First-principles data

formula & case & functional & remark & result \\
\hline
low-cristobalite SiO$_2$(101) (single-silanol coverage: 4.9 nm⁻²) & band of the O-H stretch of OH bonded to Mo (one mode per cell) at the reacting site after the step O-MoCl3(OH)* + H2O → O-MoCl2(OH)2* + HCl (earlier: MoCl5 binds at O-H and loses Cl as HCl, then H2O replaces the grafted group's Cl with OH, releasing HCl), 1.6 nm² cell & PBEsol & not checked against measurements; the product may have lower forms & IR band intensity per simulation cell (electric field along the surface normal) 4.8 km/mol \\
OH-terminated amorphous InGaZnO$_4$ (6.9 OH nm⁻²) & band of the bend of OH bonded to two Zn (the higher in wavenumber of 2 such; one mode per cell) at the reacting site after the step O-MoO2Cl* + H2O → O-MoO2(OH)* + HCl (earlier: MoO2Cl2 binds at O-H and loses Cl as HCl), 1.2 nm² cell & PBEsol & not checked against measurements; one small patch, and a learned potential made the glass; the product may have lower forms & IR band intensity per simulation cell (electric field along the surface normal) 3.3 km/mol \\
β-Si$_3$N$_4$(0001) functionalized with NH$_2$ at 6.0/nm² and NH at 6.0/nm² & band of the symmetric Si-O stretch of O bonded to C and Si (mixed with the motion of the slab's own bonds; the lower in wavenumber of 2 such; one mode per cell) at the reacting site after the step N-H* + Si(nPr)(OMe)3 → N-Si(nPr)(OMe)2* + MeOH, 1.5 nm² cell & PBEsol & not checked against measurements; the product may have lower forms; less sure, as it couples to atoms that were held & IR band intensity per simulation cell (electric field along the surface normal) 10 km/mol \\
clean Si(001)-(2×1) surface & band of the bend of H bonded to Si and Sn (the lower in wavenumber of 2 such; one mode per cell) at the reacting site after the step SnH4(g) → SnH3* + H* (at neighbouring atoms of two dimers in one row (bare Si and bare Ge)), 2.4 nm² cell & PBEsol & not checked against measurements; the product may have lower forms; less sure, as it couples to atoms that were held; rough, from few k-points & total in-plane IR intensity per cell (both components added) 1900 km/mol \\
H-passivated Si$_{0.5}$Ge$_{0.5}$(100)-2×1 surface with one H atom per dimer atom & band of the antisymmetric deformation of CH3 bonded to Si (6 modes per cell) at the reacting site after the step Si-H* + SiMe3(NMe2) → Si-SiMe3* + HNMe2, 1.2 nm² cell & PBEsol & not checked against measurements; one random arrangement of the alloy; the product may have lower forms & IR band intensity per simulation cell (electric field along the surface normal) 6.4 km/mol \\
aminated monoclinic-phase HfO$_2$(001) surface with 3.8 nm⁻² bridging NH$_2$ plus 3.8 nm⁻² bridging OH & band of the bend of NH bonded to two Hf and Si (mixed with the Si-N stretch of NH bonded to two Hf and Si; rock of CH3 bonded to Si; the lower in wavenumber of 2 such; 2 modes per cell) at the reacting site after the step N-H* + SiMe3(NMe2) → N-SiMe3* + HNMe2, 1.1 nm² cell & PBEsol & not checked against measurements; the product may have lower forms & IR band intensity per simulation cell (electric field along the surface normal) 6.9 km/mol \\
OH-terminated amorphous Al$_2$O$_3$ (7.2 OH nm⁻²) & band of the O-H stretch of hydrogen-bonded OH bonded to two Al (the lower in wavenumber of 2 such; one mode per cell) at the reacting site before the step O-H* + HfCl4 → O-HfCl3* + HCl, 1.1 nm² cell & r2SCAN+rVV10 & not checked against measurements; one small patch, and a learned potential made the glass; other bonds also changed, which the equation doesn't show & IR band intensity per simulation cell (electric field along the surface normal) 51 km/mol \\